At the r2SCAN+U shifted to the HSE06 gap level, Sr3Cr2TiO9 (C2) shows a refractive index in the long-wavelength limit of 2.43, a clamped-ion dielectric permittivity ε(∞) of 5.90, a refractive index at 589 nm of 2.75, a zero-frequency electronic birefringence Δn(0) of 0.295, a 589 nm birefringence of 0.671 and a direct absorption onset at α = 1 μm⁻¹ of 2.53 eV.
At the hybrid DFT (HSE06) level, GaGeBr (Cmcm) shows a calculated bandgap of 0.93 eV.
According to DFT (r2SCAN), La2Ag4In5 (Immm) has a DOS at the Fermi level of 0.39 per eV per atom.
According to DFT (r2SCAN), Ti3InO (Imma) has an average Bader charge of Ti of 0.92 e, an average Bader charge of In of -1.26 e and an average Bader charge of O of -1.51 e.
At the DFT (r2SCAN) level, Ba4FeOs2O12 (R-3m) shows a C11 of 221 GPa, a C12 of 92.4 GPa, a C13 of 66.1 GPa, a C33 of 173 GPa, a C44 of 51.0 GPa and a C14 of 13.9 GPa.
At the DFT (r2SCAN) level, Zr2Nb4C3As3 (C2/c) shows an average Bader charge of Zr of 1.77 e, an average Bader charge of Nb of 1.49 e, an average Bader charge of C of -1.95 e and an average Bader charge of As of -1.22 e.
At the DFT (r2SCAN) level, V2Ni2Rh (C2/m) shows a K_0 of 222 GPa.
At the DFT (r2SCAN) level, Sr2Ag2Sn (P4/mbm) shows a real permittivity ε′ at 633 nm of -6.8 and an ε″(633 nm) of 13.
According to r2SCAN+rVV10, TlAgThSe3 (Cmcm) has an average Bader volume per Tl atom of 30.0 Å^3, an average Bader volume per Ag atom of 20.3 Å^3, an average Bader volume per Th atom of 21.7 Å^3 and an average Bader volume per Se atom of 31.6 Å^3.
According to DFT (r2SCAN), Y8Mg (Fmmm) has a ħω_p of 1.77 eV, a root mean square (RMS) electron velocity on the Fermi surface of 2.02 ×10⁵ m/s, a product of resistivity and mean free path of 34.5 ×10⁻¹⁶ Ω m², a minimum plasma frequency of 1.58 eV, a largest intraband plasma frequency of 2.08 eV and a product of resistivity and electron mean free path along the most favourable axis of 25.7 ×10⁻¹⁶ Ω m².
At the hybrid DFT (HSE06) level, TlNbOCl4 (Pbca) shows a calculated bandgap of 2.94 eV.
At the DFT (r2SCAN) level, Hf3Fe2In (P4/mmm) shows an average Bader volume per Hf atom of 15.6 Å^3, an average Bader volume per Fe atom of 17.9 Å^3 and an average Bader volume per In atom of 24.7 Å^3.
At the DFT (r2SCAN) level, cubic perovskite PbZrO3 shows a number of 6s electrons per lead atom in filled states of 1.9, a barycentre of the filled part of the Pb 6s band referenced to the valence band edge E_v of -6.12 eV, a number of 6p electrons per lead atom in filled states of 0.8, a barycentre of the filled part of the Pb 6p band referenced to the valence band edge E_v of -2.70 eV, a number of 4d electrons per zirconium atom in filled states of 1.8 and a barycentre of the filled part of the Zr 4d band referenced to the valence band edge E_v of -2.97 eV.
According to DFT (r2SCAN), PdAg8Au3 (P2/m) has an average Bader charge of Pd of -0.17 e, an average Bader charge of Ag of 0.12 e and an average Bader charge of Au of -0.27 e.
At the DFT (r2SCAN) level, SmPdHg (P-62m) (remark: metallic, and in good metals electrons carry most of the heat) shows a bulk-to-shear modulus ratio of 3.46, a longitudinal sound velocity of 3.36 km/s, a shear-wave speed c_s of 1.53 km/s, a Debye sound velocity v_D of 1.73 km/s, a Debye temperature θ_D of 183 K and a minimum lattice contribution to the thermal conductivity of 0.45 W/(m·K).
According to r2SCAN+rVV10, CaInSe2 (P4/mmm) has an average Bader charge of Ca of 1.50 e, an average Bader charge of In of 0.87 e and an average Bader charge of Se of -1.19 e.